Computed values

GaGeO₃ in P-31m, no. 162, start: r²SCAN | G0W0@r2SCAN | G0W0-corrected r2SCAN minimum direct band gap: 4.75 eV | difference between the direct and fundamental band gaps (G0W0 from r2SCAN): 0.08 eV
IrScLa in P4/nmm, no. 129 | r2SCAN+rVV10 | magnetic moment: 0.0 μ_B/atom
Li16Mn7ZrTe8O48 in R3 | r2SCAN+U | magnetic moment: 0.3 μ_B/atom
Zn₂HgMgSe₄ in I-42m, no. 121 | DFT-r2SCAN | electronic contribution to the dielectric constant from r2SCAN: 6.49
InMgCuTe₃ in I-42d, no. 122 | DFT-HSE06 | calculated smallest valence-to-conduction band separation at the same k-point: 1.45 eV | calculated band gap with SOC: 1.22 eV
Zr₃Th₂Ge₄ in P2₁/c, no. 14 | DFT-r2SCAN | surface energy for the energetically favored orientation and termination: 1.36 J/m² | WF of the most easily formed facet in its most stable termination: 4.09 eV
Bi3InS6 in R3m | r2SCAN+rVV10 | cell volume per atom: 25 Å3/atom
Al₂CuS₄ (211) surface in Fd-3m, no. 227 | DFT-r2SCAN | work function Φ: 5.8 eV
Y2Si3O3N4 in P21, (101) surface | DFT-r2SCAN | surface energy σ: 1.9 J/m²
CrMo₇ (0001) surface in R-3m, no. 166 | DFT-r2SCAN | work function Φ: 4.0 eV
Cd₂Mg₂TeSe₃ in C2, no. 5 | DFT-r2SCAN | ΔH_f: -1.0 eV atom⁻¹
Pt7Ge in Fm-3m | DFT-r2SCAN (remark: with most of the surface rearranged) | equilibrium crystal shape (ECS) elongation: 1 | equilibrium crystal shape (ECS) flatness: 1 | average surface energy of the equilibrium crystal shape: 1.57 J/m² | ΔE_f (5 nm particle): 0.061 eV atom⁻¹ | equilibrium morphology sphericity: 0.97
LiNaSe in Pnma, no. 62 | r2SCAN+rVV10 | cell volume per atom: 19 Å3/atom
S12A7 (110) surface in I-4, no. 82 | DFT-r2SCAN (remark: perhaps lowered by a distortion) | surface energy σ: 1.1 J/m²
SnTi₇Pb₂₄O₄₀ (100) surface in P1, no. 1 | DFT-r2SCAN | surface energy σ: 0.4 J/m²
rhombohedral AlBiO₃ in R3c, no. 161 | HSE06+D3 | cell volume per atom: 11 Å3/atom